{"formula": "C on Si's site near the interface of nitrided SiO2 on 4H-SiC(11-20)", "case": "2.3 Å into the 4H-SiC from interface 1", "xc": "TASK", "remark": "one site in one model; one charge is only metastable; the same calculation in HSE06 missed its lab check", "Et − Ev (+1/0), 4H-SiC [eV]": -0.50, "Et − Ev (-1/-2), 4H-SiC [eV]": 3.07}